## RbNbOI₄ (C2)
r²SCAN+rVV10 results
calculated energy band gap: 1.01 eV

## LiTiCoSi (F-43m)
r²SCAN shifted to the HSE06 gap results
refractive index n (λ → ∞): 4.13
ε_inf: 17.1
index of refraction at 589 nm: 5.34
photon energy at which the direct absorption coefficient reaches 1 μm⁻¹: 2.42 eV
calculated E_onset − E_g: 0.43 eV
photon energy at which the direct absorption coefficient reaches 10 μm⁻¹: 2.47 eV

## Y₂Cu(SO₄)₂(TeO₃)₂ (P-1)
r2SCAN results
magnetic moment: 0.00 μ_B/atom

## BaTe3 (Pmm2)
r²SCAN+rVV10 results
DOS(E_F) (with SOC): 0.17 per eV per atom

## Rb₃KAg₂Sb₂ (Pm)
r²SCAN+rVV10 results
m*_DOS (electrons): 0.51 m₀
N_c at room temperature: 9e+18 cm^-3
CB1–CB2 separation: 0.24 eV
hole effective mass: 3.1 m₀
density of states effective mass of holes: 4.9 m₀
N_v at room temperature: 2.7e+20 cm^-3

## KCdNpCl₆ (P-31c)
r²SCAN+rVV10 results
μ_0M_s: 0.17 T

## KTaCl₆ (C2/c)
r²SCAN+rVV10 results
calculated direct band gap with SOC: 2.97 eV

## Fe₁₀OF₁₉ (P1)
r²SCAN+U results
mean atomic volume: 12.1 Å3/atom

## BiAuF₈ (P2₁/m)
r²SCAN+rVV10 shifted to the HSE06 gap results
refractive index n (λ → ∞): 1.96
ε_inf: 3.85
index of refraction at 589 nm: 2.11
birefringence Δn at long wavelengths: 0.157
birefringence at 589 nm: 0.305
photon energy at which the direct absorption coefficient reaches 1 μm⁻¹: 2.70 eV

## Li₄OsH₆ (R-3c)
r2SCAN results
pressure coefficient of the band gap dE_g/dP: 13.4 meV/GPa
calculated hydrostatic deformation potential of the gap (dE_g/dlnV): -0.25 eV
calculated dE_g^dir/d ln V: -0.25 eV
bulk modulus under hydrostatic loading: 18.3 GPa

## Rb₂PbSnSb₂ (P3m1)
r²SCAN+rVV10 results
mean atomic volume: 38.9 Å3/atom

## Mg6Co2In (Immm)
r2SCAN results
μ_0M_s: 0.17 T
degree of spin polarisation at the Fermi energy: -14 %

## PdCu3Au3 (R-3)
r2SCAN results
average imaginary part of the interband relative permittivity (800–2500 nm): 9.9

## C₇H₁₀CuN₂O₆ (P-1)
r²SCAN+rVV10 results
m*_DOS (electrons): 24 m₀
N_c at room temperature: 2.9e+21 cm^-3
energy separation to the next conduction band of the same spin: 0.00 eV
hole effective mass: 8.7 m₀
density of states effective mass of holes: 7.1 m₀
N_v at room temperature: 4.8e+20 cm^-3

## Ba3Al2UO8 (P-3m1)
r²SCAN+U shifted to the HSE06 gap results
real part of the refractive index at 589 nm with the electric field perpendicular to c: 1.88
refractive index for 589 nm light polarised parallel to the c-axis: 1.92

## YRhZnGe₂ (I-4m2)
r2SCAN results
imaginary part of the dielectric constant due to interband transitions at 0.5 eV: 28
imaginary part of the dielectric constant due to interband transitions at 0.75 eV: 32
imaginary part of the dielectric constant due to interband transitions at 1 eV: 34
imaginary part of the dielectric constant due to interband transitions at 1.25 eV: 30
imaginary part of the dielectric constant due to interband transitions at 1.5 eV: 21
imaginary part of the dielectric constant due to interband transitions at 2 eV: 19

## Fr₂ZnF₆ (Fm-3m)
r2SCAN results
hull distance: 0.0 meV per atom
density: 5.39 g cm⁻³
E_form (SOC): -2.230 eV atom⁻¹

## Nb₂CuSn (P4/mmm)
r2SCAN results
free-carrier plasma frequency: 5.24 eV
root-mean-square Fermi velocity: 6.61 ×10⁵ m/s
bulk resistivity × electron mean free path: 13.0 ×10⁻¹⁶ Ω m²
lowest plasma frequency ω_p: 4.83 eV
ħω_p (max): 5.44 eV
best-axis ρλ: 12.9 ×10⁻¹⁶ Ω m²

## C₆H₁₂O (Pc)
r²SCAN+rVV10 results
pressure coefficient of the band gap dE_g/dP: 238 meV/GPa
calculated hydrostatic deformation potential of the gap (dE_g/dlnV): -2.65 eV
calculated dE_g^dir/d ln V: -2.73 eV
bulk modulus under hydrostatic loading: 11.1 GPa

## Ca₃Y₂Mg₄ (P-3m1)
r2SCAN results
avg. Bader vol. (Ca): 18.0 Å^3
avg. Bader vol. (Y): 32.5 Å^3
avg. Bader vol. (Mg): 39.3 Å^3

## SeOCl₂ (P2₁/c)
r²SCAN+rVV10 results
hull distance: 0.0 meV per atom
atomization energy per atom: 2.65 eV atom⁻¹
density: 2.96 g cm⁻³

## CuMg30FeO32 (P4/mmm)
r²SCAN+U results
11 component of the elastic stiffness tensor in Voigt notation: 286 GPa
12 component of the elastic stiffness tensor in Voigt notation: 119 GPa
13 component of the elastic stiffness tensor in Voigt notation: 99.1 GPa
33 component of the elastic stiffness tensor in Voigt notation: 299 GPa
44 component of the elastic stiffness tensor in Voigt notation: 149 GPa
66 component of the elastic stiffness tensor in Voigt notation: 149 GPa

## La₂Ir₄GaSn₃ (P-4m2), Ir-193 Moessbauer spectrometry
r2SCAN results
site-averaged isomer shift δ_IS (rel. to Ir metal): -0.13 mm/s

## La₂SnBi₅ (Cmmm)
r²SCAN+rVV10 results
400–700 nm absorption cross section per volume of a sphere in water in the small-particle limit: 13 μm²/μm³
700–1350 nm absorption cross section per volume of a sphere in water in the small-particle limit: 3.5 μm²/μm³